DFT results

With r2SCAN+rVV10, we obtain for a shorted capacitor of polar (Pca21) HfO2 (001) between Hf-ended HfN(111) electrodes (8 cation planes thick, rock-salt HfN strained to fit the film, abrupt single-domain model, polarization counted from cubic fluorite, at the interface that the polarization points away from) (remark: not checked against measurements; the electrode is strained by up to 5.8%) a number of contacts from film O to electrode Hf, normalized by interface area of 22.9 per nm², a d$_{min}$(O_film–Hf_electrode) of 2.15 Å, a mean interfacial bond length between film O and electrode Hf of 2.24 Å, a contact density N/A for Hf(film)–Hf(electrode) pairs of 28.0 per nm², a shortest contact length between film Hf and electrode Hf atoms of 3.13 Å and a mean contact length d$_{mean}$ between the film's hafnium and the electrode's hafnium of 3.60 Å.